Calculated properties

InGaTe3 in Cc was studied in the Wannier-Mott model (on r2SCAN's masses and permittivity) (remark: by the Wannier-Mott model), where its theoretical binding energy of the exciton associated with the optical gap equals 0.02 eV.